First-principles data

* bare Ru(0001), band of the antisymmetric deformation of CH3 bonded to three Ru (the lower in wavenumber of 2 such; one mode per cell) at the reacting site before the step Me* + H* → CH4 (earlier: CH4 dissociates at a bond to H), 1.0 nm² cell: rev-vdW-DF2 (remark: not checked against measurements) infrared intensity I⊥ (per cell, field perpendicular to the surface plane) 0.9 km/mol
* Ge(100)-(2×1):H,SH (one of each per dimer, SH at the same end of every dimer in a row), band of the Ge-H stretch of GeH bonded to three Ge (4 modes per cell), 1.3 nm² cell: DFT (PBEsol) (remark: not checked against measurements) infrared intensity I⊥ (per cell, field perpendicular to the surface plane) 36 km/mol
* Cl-capped (001) face of silicon with 2×1 periodicity, band of the symmetric Si-Cl stretch of Cl bonded to Si (mixed with the motion of the slab's own bonds; Si-Si stretch of Si bonded to three Cl and Si; one mode per cell) at the reacting site after the step SiCl2(g) + Cl* → SiCl3* (at a surface Si atom), 2.4 nm² cell: DFT (PBEsol) (remark: not checked against measurements; the product may have lower forms; less sure, as it couples to atoms that were held) infrared intensity I⊥ (per cell, field perpendicular to the surface plane) 2.5 km/mol
* hydroxylated α-Al2O3(0001), with 15.3 bridging OH per nm², band of the O-H stretch of hydrogen-bonded OH bonded to two Al (the 3rd highest in wavenumber of 3 such; one mode per cell) at the reacting site after the step O-H* + SiMe3Cl → O-SiMe3* + HCl, 1.4 nm² cell: rev-vdW-DF2 (remark: not checked against measurements; the product may have lower forms) infrared intensity I⊥ (per cell, field perpendicular to the surface plane) 0.5 km/mol
* 4H-SiC(0001), with one OH on each top Si atom, band of the O-H stretch of hydrogen-bonded OH bonded to Si (12 modes per cell), 1.0 nm² cell: DFT (PBEsol) (remark: not checked against measurements; an idealized termination) infrared intensity I⊥ (per cell, field perpendicular to the surface plane) 100 km/mol
* bare AlN(10-10), band of the rock of CH3 bonded to N (the 3rd highest in wavenumber of 4 such; one mode per cell) at the reacting site after the step SiMe3(NMe2) → SiMe3* + NMe2*, 0.9 nm² cell: rev-vdW-DF2 (remark: not checked against measurements; the product may have lower forms) infrared intensity I⊥ (per cell, field perpendicular to the surface plane) 0.0 km/mol
* β-Si₃N₄(0001) with NH₂ and NH coverages of 6.0 and 6.0 nm⁻², band of the N-H stretch of weakly hydrogen-bonded NH bonded to two Si (one mode per cell) at the reacting site before the step N-MoF5* + N2H4 → N-MoF4(NHNH2)* + HF (earlier: MoF6 binds at N-H and loses F as HF; one surface proton had also moved), 1.5 nm² cell: r2SCAN+rVV10 (remark: not checked against measurements) infrared intensity I⊥ (per cell, field perpendicular to the surface plane) 13 km/mol
* hydroxylated m-HfO₂(1̄11) with 2.3 terminal and 2.3 bridging OH groups per nm², band of the torsion of OH bonded to Hf (mixed with the Hf-O stretch of OH bonded to Hf; one mode per cell) at the reacting site before the step OH* + aniline → NHPh* + H2O, 1.3 nm² cell: r2SCAN+rVV10 (remark: not checked against measurements) infrared intensity I⊥ (per cell, field perpendicular to the surface plane) 61 km/mol
* H:Si₀.₅Ge₀.₅(100)-2×1 with both atoms of every dimer singly H-terminated, band of the Ge-H stretch of GeH bonded to two Ge and Si (one mode per cell) at the reacting site before the step Si-H* + Hf(NMe2)4 → Si-Hf(NMe2)3* + HNMe2, 1.2 nm² cell: r2SCAN+rVV10 (remark: not checked against measurements; this method's intensities are noisy on Si and Ge, and weak ones by twofold or more; one random arrangement of the alloy) infrared intensity I⊥ (per cell, field perpendicular to the surface plane) 17 km/mol
* a-SiO₂ surface at a coverage of 4.1 OH/nm², band of the C-C stretch of CH bonded to two C and Hf (the higher in wavenumber of 2 such; 2 modes per cell) at the reacting site before the step O-H* + O-Hf(C5H5)(NMe2)2* → (O)2Hf(C5H5)(NMe2)* + HNMe2 (earlier: HfCp(NMe2)3 binds at O-H and loses NMe2 as HNMe2), 1.5 nm² cell: DFT (PBEsol) (remark: not checked against measurements; one small patch, and a learned potential made the glass) infrared intensity I⊥ (per cell, field perpendicular to the surface plane) 0.0 km/mol
* hydroxylated MgO(111), with 13.1 bridging OH per nm², band of the umbrella of CH3 bonded to Si (3 modes per cell) at the reacting site after the step O-H* + SiMe3(NMe2) → O-SiMe3* + HNMe2, 0.9 nm² cell: rev-vdW-DF2 (remark: not checked against measurements; the product may have lower forms) infrared intensity I⊥ (per cell, field perpendicular to the surface plane) 25 km/mol